First-principles data

[PBEsol+DMFT at 600 K with a fixed double counting] Sc3Co4Ge4 (space group Immm), double counting: fixed, kelvin: 600: minimum of the magnetic-ion character at the VBM and at the CBM (DMFT, 0 if gapless or if the gap is set by a wide band) = 0.0 %
[r2SCAN] monoclinic Lu₄B₃C₄ (space group C2/m): ΔE_f = -0.65 eV/atom
[PBE] orthorhombic Fe₂ZrO₃F₄ (space group Pmna): ΔE_f = -2.29 eV/atom
[r2SCAN+D4] monoclinic Bi₃Al₂Te₃Br₉ (space group Cm), orbitals: Al Bi Br Te: calculated offset of the lowest direct gap above the band gap E_g in a free-standing single layer = 0.28 eV, isolated-layer ionization energy IE (work function if metallic) = 6.12 eV, vacuum-level shift from one side of a freestanding layer to the other = 3.11 eV, calculated band gap increase from bulk to freestanding monolayer = -1.18 eV, 2D magnetization M_2D of a freestanding layer = 0 μB per nm²